Simulation summary

Task: estimate the harmonic transition-state theory on optB88-vdW//rev-vdW-DF2 result for CuI* + B* → Cu* + BI* on Cu(111) (remark: the same calculation in rev-vdW-DF2 missed its lab check on barriers; the saddle is only one stage's, and another may be higher; DFT didn't follow the whole path).
Answer: log10 of the backward rate constant in s⁻¹ (300 °C, per site at unit coverages) 10.3

Task: estimate the ωB97M-V//ωB97X-D3(BJ) result for the gas-phase dissociative ionization e⁻ + Zr(iPr)Cl3 → ZrCl3 + iPr⁺ + 2 e⁻ (remark: not checked against measurements).
Answer: thermochemical threshold energy at 0 K 9.89 eV

Q: What does r2SCAN+rVV10 give for one H2 molecule in amorphous TiSi2O6 (at one cell's bottleneck, in a ring of 3 Ti, 4 Si and 7 O atoms, centred 2.05 Å from the nearest atom of the undisturbed glass, closest contact H to O 2.15 Å) (remark: not checked against measurements; a learned potential made the glass)?
A: The barrier to permeation (highest point of the easiest path through the glass, relative to the free gas) is 0.35 eV, the barrier to diffusion (highest point of the easiest path through the glass, relative to the lowest site) is 0.48 eV and the zero-point correction to the barrier to permeation is 0.11 eV.

Q: What does HSE06 on r2SCAN+rVV10 geometries give for AlN (wurtzite), Zn content 16.7% and V content 8.33% of cation sites (stress-free, one Al36Zn8V4N48 SQS, homogeneous ferroelectric reversal along the path through the layered-hexagonal nonpolar reference) (remark: a structure has almost no gap, so the k-mesh may be too coarse)?
A: The calculated band gap (at the transition state) is 0.48 eV.

Q: What does HSE06 (relaxed in HSE06) give for vacant O site in amorphous Ga–Zn oxide (Ga:Zn = 2:1) (sample #5 (168 atoms), Fermi level at the CBM, relative to ½O2) (remark: a learned potential made the glass; not checked against measurements)?
A: The formation energy at the most stable site (charge +2) is 3.47 eV.

Task: estimate the r2SCAN + T-matrix and Boltzmann transport result for the point defect Zn_Ga in α-GaN (charge state -1, free-carrier scattering neglected, defect concentration 1 × 10²⁰ cm⁻³) (remark: this method missed its lab check on dopants that give free carriers; the defect's scattering is probably a little low).
Answer: lattice thermal conductivity at 300 K (perpendicular to c) 188 W/(m K) and lattice thermal conductivity at 300 K (along c) 188 W/(m K)

Q: What does RPBE ΔSCF on r2SCAN+rVV10 geometries give for an F atom (bonded to Ta of the surface; F-surface Ta 1.91 Å; one of 2 alike) of reacted NF3 (split into N (on Ta) and 3 × F (on Ta)) on adsorbate-free cubic-phase TaN(100) with structural distortion (adsorbed at a surface density of 0.65 × 10¹⁴ per cm²) (remark: not checked against measurements; the thin slab distorts; the surface is metastable, as it has a lower form; the slab is probably too thin, so it may be 0.4 eV off; other products may be lower)?
A: The core-level F 1s binding-energy shift (relative to F bonded to N in gaseous NF3, after adding the adsorbate-free surface's work function) is -7.30 eV.

Task: estimate the detailed balance with unit sticking on optB88-vdW//rev-vdW-DF2 result for CH3CCH* on Al-terminated θ-CuAl2(001) (remark: the same calculation in rev-vdW-DF2 missed its lab check on binding energies).
Answer: log10 of the desorption rate constant in s⁻¹ (200 °C) -6.3, log10 of the desorption rate constant in s⁻¹ (300 °C) -2.3 and log10 of the desorption rate constant in s⁻¹ (400 °C) 0.6

Task: estimate the r²SCAN result for the (O_i + Sn_In) complex in bixbyite In2O3 (#206) (q = -1, 6-fold coordinated In site, host In–O bond lengths 2.13–2.23 Å) (remark: such values missed their lab check).
Answer: initial-state O 1s binding-energy shift from the perfect crystal (one atom 1.0 Å from the defect's centre) -1.51 eV, initial-state O 1s binding-energy shift from the perfect crystal (one atom 2.1 Å from the defect's centre, the 3rd highest in value of 3 sorts there) -0.79 eV, initial-state O 1s binding-energy shift from the perfect crystal (one atom 2.1 Å from the defect's centre, the 2nd highest in value of 3 sorts there) -0.72 eV, initial-state O 1s binding-energy shift from the perfect crystal (one atom 2.1 Å from the defect's centre, the highest in value of 3 sorts there) -0.35 eV, initial-state O 1s binding-energy shift from the perfect crystal (one atom 2.6 Å from the defect's centre) -0.02 eV and initial-state O 1s binding-energy shift from the perfect crystal (one atom 2.9 Å from the defect's centre) -0.10 eV

Q: What does r2SCAN+rVV10//rev-vdW-DF2 give for CHCHCH adsorbed on Si-terminated IrSi(011) (axes b < a < c) (remark: the same calculation in rev-vdW-DF2 missed its lab check)?
A: The formation energy (against CH4(g) and H2(g)) is 3.04 eV.

Q: What does ωB97M-V without VV10//ωB97X-D3(BJ) give for gaseous CoCl(OH) (name: chloro(hydroxo)cobalt) (remark: not checked against measurements)?
A: The mean static electronic polarizability is 6.82 Å³.

Task: estimate the ωB97X-D3(BJ) result for gaseous IrCp(CO)(PMe3) (name: carbonyl(cyclopentadienyl)(trimethylphosphine)iridium).
Answer: shortest Ir-C distance (center to ligand) 1.827 Å, longest Ir-C distance (center to ligand) 2.299 Å, Ir-P distance 2.217 Å, C-Ir-Cp angle 141 degrees, C-Ir-P angle 88 degrees and Cp-Ir-P angle 131 degrees

Q: What does ωB97M-V//ωB97X-D3(BJ) give for the gas-phase dissociation TiF3(NH3)⁻ (in loosely held pieces) → TiF2(NH3) + F⁻ (remark: not checked against measurements; a ground state's spin is unsure; spin-contaminated)?
A: The dissociation energy at 0 K is 3.04 eV.

Q: What does DD-RSH-CAM give for Ag on Ti's site in anatase TiO2 (I41/amd)?
A: The zero phonon line (electron capture at charge -1) is 2.38 eV, the relaxation energy (electron capture at charge -1) is 1.02 eV, the mean phonon energy (electron capture at charge -1) is 78 meV, the lower bound on the Huang Rhys factor (electron capture at charge -1) is 13.1, the classical barrier to nonradiative capture (electron capture at charge -1) is 0.45 eV and the emission peak if radiative (electron capture at charge -1) is 1.36 eV.

Task: estimate the harmonic transition-state theory on r2SCAN+rVV10//rev-vdW-DF2 result for the reaction chd* → cyclo[CH2CHCHCHCHCH]* + H* on Ru(0001) precovered with 1.9 (EtCp) per nm² (1.59 nm² cell, chd: 1,3-cyclohexadiene) (remark: the same calculation in rev-vdW-DF2 missed its lab check on clean surfaces' barriers; may be too fast, as any rise to the separated fragments isn't counted).
Answer: log10 of the forward rate constant in s⁻¹ (200 °C) 11.0, log10 of the forward rate constant in s⁻¹ (300 °C) 11.4 and log10 of the forward rate constant in s⁻¹ (400 °C) 11.6

Task: estimate the RPBE//rev-vdW-DF2 result for the reaction Zr(N(CH3)2)4* + H* → Zr(N(CH3)2)3* + HN(CH3)2* on Si-terminated ZrSi2(021) (axes c < a < b) (remark: the saddle is only one stage's, and another may be higher; a much lower path may exist; DFT didn't follow the whole path).
Answer: activation barrier from the separately adsorbed reactants 1.03 eV

Q: What does r2SCAN-D4//ωB97X-D3(BJ) give for H atom loss from gaseous GeHF to form GeF (remark: not checked against measurements)?
A: The bond dissociation energy at 0 K is 2.76 eV.

Task: estimate the r²SCAN result for a Ga atom (bonded to 4 O; 3.72 Å from the defect) at an O vacancy holding one H (charge +1; as H on metal; the missing O was bonded to 3 Ga; nearest metals Ga at 1.7 Å, Ga at 1.9 Å, Ga at 2.1 Å, Ga at 3.3 Å and Ga at 3.4 Å) in amorphous Ga2O3 (remark: not checked against measurements; a learned potential made the glass; without the cell's charged background, about 0.2 eV higher per unit of positive charge; with the core hole its sign may differ).
Answer: initial-state Ga 1s binding-energy shift (relative to its element's mean in the defect-free film) 0.10 eV and initial-state Ga 1s binding-energy shift (relative to the same atom without the defect) -0.37 eV

Task: estimate the scalar-relativistic ωB97M-V result for the isolated neutral Sr–Nb diatomic system (lowest-energy spin-unrestricted solution found) (remark: unlike r2SCAN's).
Answer: net number of unpaired spins (1 Å apart) 1, net number of unpaired spins (1.8 Å apart) 1 and net number of unpaired spins (2 Å apart) 1

Task: estimate the scalar-relativistic CCSD(T) result for an isolated pair of neutral Rh and Cs atoms (lowest electronic state found, head-on collision, by centre-of-mass energy) (remark: not checked against measurements).
Answer: distance of closest approach (at 1 eV) 1.917 Å, distance of closest approach (at 3 eV) 1.835 Å, distance of closest approach (at 10 eV) 1.673 Å, distance of closest approach (at 30 eV) 1.472 Å, distance of closest approach (at 100 eV) 1.218 Å and distance of closest approach (at 1000 eV) 0.722 Å

Q: What does ωB97M-V/SMD//B3LYP-D4 with no outer waters give for the aqueous ligand exchange [CeF2(H2O)6]²⁺ + F⁻ → [CeF3(H2O)5]⁺ + H2O (remark: this method missed its lab check; the method's mean absolute error on like measurements is 8.1 log units)?
A: The log10 of the binding constant at 25 °C is 21.5 and the standard Gibbs energy of reaction at 25 °C is -122.8 kJ/mol.

Task: estimate the r2SCAN+rVV10 result for 4H-DyAlO3 (P31c structure at its equilibrium lattice parameters) (remark: not checked against measurements; the 4H hexagonal cell's phonons weren't tested).
Answer: mean bond length of Dy 2.302 Å, effective coordination number of Dy 5.9, mean bond length of Al 1.894 Å and effective coordination number of Al 5.9

Task: estimate the HSE result for the point defect P_O in ZrHfO4 (#4) (ordered alloy, substitution at a 2a site surrounded by 2 zirconium, 1 hafnium and 1 oxygen atoms, on average 2.21 Å away) (remark: a further charge may be stable; not checked against measurements).
Answer: highest stable charge 5 e and lowest stable charge -1 e

Task: estimate the RPBE//rev-vdW-DF2 result for the AlH(CH3)2Cl* + Rh(PF3)2* → Al(CH3)2Cl* + RhH(PF3)2* step on the (110) surface of RhAl with mixed Al/Rh termination (remark: a bond is so stretched that an adsorbate may be little more than its pieces; the barrier may be far too high, as the path may not begin at the reactant's lowest pose; only an estimate, as no saddle converged).
Answer: activation barrier from the separately adsorbed reactants 1.80 eV

Task: estimate the r²SCAN result for the (N_i + C_i) complex in c-Si (charge -1, Cs symmetry, local vibrational mode: the 6th highest of 6, mostly of atoms other than the defect's N and C).
Answer: harmonic wavenumber 537 cm-1

Q: What does PBE0-D3(BJ)//ωB97X-D3(BJ) give for the NCO⁻ + WF5 fragmentation channel in DEA to gaseous WF5(NCO) (remark: not checked against measurements)?
A: The thermochemical threshold energy at 0 K is 0.37 eV.

Task: estimate the scalar-relativistic r2SCAN result for an isolated pair of neutral Ir and Bi atoms (lowest electronic state found, head-on collision, by centre-of-mass energy) (remark: not checked against measurements; lacks spin-orbit coupling, which matters here).
Answer: distance of closest approach (at 1 eV) 1.970 Å, distance of closest approach (at 3 eV) 1.902 Å, distance of closest approach (at 10 eV) 1.762 Å, distance of closest approach (at 30 eV) 1.571 Å and distance of closest approach (at 100 eV) 1.309 Å

Task: estimate the rev-vdW-DF2 result for the reaction AlCl2I* → AlCl2* + I* on Al-terminated Al3Ta(110) (remark: this method missed its lab check).
Answer: activation barrier from the adsorbed reactant 0.44 eV and energy of the transition state relative to the gas-phase reactant -2.00 eV

Task: estimate the r2SCAN+rVV10 result for lone Cd atom on a substrate-free pristine 1H-WSe2 single layer (where the adatom comes to rest).
Answer: Bader charge of Cd 0.06 e, Hirshfeld moment of Cd 0.00 μB, net spin moment 0 μB and shortest Cd-Se distance 3.55 Å

Q: What does rev-vdW-DF2 give for atomic chlorine adsorbed as a layer on Ni/Si-terminated NiSi(111) (lateral cell area: 1.16 nm²)?
A: The work function (0.9 per nm²) is 5.08 eV, the mean Bader charge per adsorbate (0.9 per nm²) is -0.73 e, the work function (3.5 per nm²) is 5.40 eV, the mean Bader charge per adsorbate (3.5 per nm²) is -0.72 e, the work function (5.2 per nm²) is 5.55 eV and the mean Bader charge per adsorbate (5.2 per nm²) is -0.71 e.

Task: estimate the GGA-PBEsol result for polar orthorhombic (Pca21) ZrO2 with Se on 1.56% of the anion sites (stress-free, Zr32O63Se cell) (remark: not checked against measurements).
Answer: mean optical permittivity 5.70

Task: estimate the DD-r2SCAN result for S on O's site in monoclinic HfO2 (P21/c) (on the O site with 3 Hf neighbours at a mean 2.08 Å, net spin 0 μB at charge +6 and 1 μB at charge +5, in a metastable form at charge +6) (remark: it has rearranged away from the named sites; the same atoms are lower as another defect; one charge is never the lowest (negative U); an unsure charge correction; one vibration describes it poorly; the host also self-traps holes; such barriers missed their lab check, and real ones can be far lower).
Answer: classical capture barrier from the configuration-coordinate curves (hole capture at charge +5) 0.23 eV and Marcus capture barrier (hole capture at charge +5) 0.13 eV